According to LAK + Landauer transport, Zn replacing Al at the (211) twin in θ-phase CuAl₂ (areal solute density 2.71 atoms/nm²) (remark: the same calculation in r2SCAN missed its lab check on pure metals' clean boundaries; may include another fault beside the boundary; may not be converged) has a specific resistance added to the clean boundary's of 0.079 fΩ m², a specific resistance of 1.03 fΩ m², a mean electron reflection probability of 48.9 % and a Landauer conductance per area of 0.4765 ×10¹⁵ S/m².
According to PBEsol + Landauer transport, the Ru-doped Σ9 (221)[11̄0] symmetric tilt grain boundary in fcc Rh (sitting substitutionally on Rh positions, solute excess counted as 2.31 solute atoms per nm²) (remark: the same calculation in r2SCAN missed its lab check on pure metals' clean boundaries; may not be converged) has a specific resistance added to the clean boundary's of 0.035 fΩ m², a specific resistance of 0.442 fΩ m², a mean electron reflection probability of 49.8 % and a Landauer conductance per area of 1.126 ×10¹⁵ S/m².
According to r2SCAN + Landauer transport, Ag in the core of a Σ7 (0001) twist GB in hexagonal close-packed Ru (sitting substitutionally on Ru positions, solute excess counted as 0.75 solute atoms per nm²) (remark: this method missed its lab check on pure metals' clean boundaries; may not be converged) has a specific resistance added to the clean boundary's of 0.005 fΩ m², a specific resistance of 0.633 fΩ m², a mean electron reflection probability of 51.6 % and a Landauer conductance per area of 0.8157 ×10¹⁵ S/m².
According to r2SCAN + Landauer transport, Ta at the Σ3 (111)[1-10] symmetric tilt grain boundary in bcc W (substituting for W, 2.87 solute atoms per nm²) (remark: this method missed its lab check on pure metals' clean boundaries; the functionals differ widely on the added resistance; may not be converged) has a specific resistance added to the clean boundary's of -0.030 fΩ m², a specific resistance of 1.44 fΩ m², a mean electron reflection probability of 54.9 % and a Landauer conductance per area of 0.3810 ×10¹⁵ S/m².
According to r2SCAN + Landauer transport, Ru_Al at the Σ11 (113)[11̄0] STGB in L1₂ Al₃Sc (areal solute density 0.9 atoms/nm²) (remark: this method missed its lab check on pure metals' clean boundaries; the solute hardly binds there; the solute's site lies off the boundary plane; may not be converged) has a specific resistance added to the clean boundary's of -0.020 fΩ m², a specific resistance of 1.72 fΩ m², a mean electron reflection probability of 49.6 % and a Landauer conductance per area of 0.2881 ×10¹⁵ S/m².
At the PBEsol + Landauer transport level, a symmetric Σ5 [001] tilt grain boundary on the (210) plane of CsCl-type NiAl containing W in place of Al (areal solute density 1.36 atoms/nm²) (remark: the same calculation in r2SCAN missed its lab check on pure metals' clean boundaries; may not be converged) shows a specific resistance added to the clean boundary's of 0.212 fΩ m², a specific resistance of 0.995 fΩ m², a mean electron reflection probability of 50.4 % and a Landauer conductance per area of 0.5070 ×10¹⁵ S/m².
At the PBEsol + Landauer transport level, the CsCl-type RuAl Σ3 (111)[11̄0] symmetric tilt boundary with Mo replacing Al (areal solute density 3.24 atoms/nm²) (remark: the same calculation in r2SCAN missed its lab check on pure metals' clean boundaries; the solute hardly binds there; the solute's site lies off the boundary plane; the functionals differ widely on the added resistance; may not be converged) shows a specific resistance added to the clean boundary's of -0.020 fΩ m², a specific resistance of 1.48 fΩ m², a mean electron reflection probability of 67.2 % and a Landauer conductance per area of 0.4548 ×10¹⁵ S/m².
At the PBEsol + Landauer transport level, Mg solute at the fcc Ir Σ7 (321)[1̄11] STGB (sitting substitutionally on Ir positions, solute excess counted as 1.21 solute atoms per nm²) (remark: the same calculation in r2SCAN missed its lab check on pure metals' clean boundaries; may not be converged) shows a specific resistance added to the clean boundary's of 0.035 fΩ m², a specific resistance of 0.759 fΩ m², a mean electron reflection probability of 60.5 % and a Landauer conductance per area of 0.7974 ×10¹⁵ S/m².
At the PBEsol + Landauer transport level, substitutional Co (on Si) at the (131) twin interface in Strukturbericht C54 TiSi₂ (areal solute density 1.37 atoms/nm², lattice parameters ordered a < b < c) (remark: the same calculation in r2SCAN missed its lab check on pure metals' clean boundaries; may not be converged) shows a specific resistance added to the clean boundary's of 0.020 fΩ m², a specific resistance of 1.94 fΩ m², a mean electron reflection probability of 54.7 % and a Landauer conductance per area of 0.2822 ×10¹⁵ S/m².
At the PBEsol + Landauer transport level, Mo at the Σ5 (210)[001] symmetric tilt grain boundary in fcc Cu (substituting for Cu, 1.17 solute atoms per nm²) (remark: the same calculation in r2SCAN missed its lab check on pure metals' clean boundaries; what a magnetic solute adds depends strongly on the functional; the functionals differ on the solute's moment; may not be converged; its magnetic state is unsure) shows a specific resistance added to the clean boundary's of 0.333 fΩ m², a specific resistance of 0.472 fΩ m², a mean electron reflection probability of 35.4 % and a Landauer conductance per area of 0.7498 ×10¹⁵ S/m².